When HfO2: monoclinic HfO2 with 2 O added, in charge state −2, structure 028ea2 is calculated with PBEsol, the total energy change from the initial state is -0.40 eV.
When Si: silicon with 1 Al, 1 Si and 1 H added, in charge state +2, structure 8c13a0 is calculated with PBEsol, the total energy change from the initial state is -0.25 eV.
When Ge: the Ge(001) surface with 1 O, 2 P and 2 H added, structure 54a15d is calculated with PBEsol, the total energy change from the initial state is -0.25 eV.
When AlN: AlN with 1 C and 2 O added, and 2 N removed, in charge state −2, structure 93e3a3 is calculated with PBEsol, the total energy change from the initial state is -1.34 eV.
When SiC: 4H-SiC with 1 O added, and 2 C and 1 Si removed, in charge state +2, structure 037074 is calculated with PBEsol, the total energy change from the initial state is -2.31 eV.